Computed values

r2SCAN gives a Ga vacancy near the interface of a HfO₂ layer on a GaN(0001) substrate (6.1 Å deep in GaN from interface 1, the Ga-polar (0001) face of GaN in contact with HfO₂, 4-fold N coordinated) (remark: one site in one model; a metastable level in HSE06; the defect moves or rebonds away from this site; the same calculation in HSE06 missed its lab check) a defect transition level (+3/+2) above E_V of GaN of 0.55 eV. HISS gives a •N≡Ga3 dangling bond with an added F, near the interface of SiO₂ on polar-face GaN (1.1 Å deep in GaN, interface 2, N-face (0001̄) GaN/SiO₂) (remark: one site in one model; a lower structure may be missing; the passivant doesn't stay bonded at the defect; the defect moves or rebonds away from this site; the same calculation in HSE06 missed its lab check) a defect transition level (0/-2) above E_V of GaN of 2.66 eV. r2SCAN predicts that near-interface Ga vacancy in a pseudomorphic Al₀.₂₅Ga₀.₇₅N/GaN(0001) heterostructure (1.0 Å deep in GaN from interface 1, the Ga-polar (0001) face of GaN in contact with Al₀.₂₅Ga₀.₇₅N, 4-fold N coordinated) (remark: one site in one model; a metastable level in HSE06; a broken-symmetry spin state; the same calculation in HSE06 missed its lab check) has a defect transition level (+1/0) above E_V of GaN of 0.04 eV. HISS predicts that a three-N-backbonded Ga dangling bond plus SH near the interface between Si₃N₄ and the polar faces of GaN (0.6 Å deep in GaN, interface 1, Ga-face (0001) GaN/Si₃N₄) (remark: one site in one model; a metastable level in HSE06; a lower structure may be missing; a nearby site is lower; a lower state of another sort isn't counted; the same calculation in HSE06 missed its lab check) has a defect transition level (+1/0) above E_V of GaN of 1.04 eV.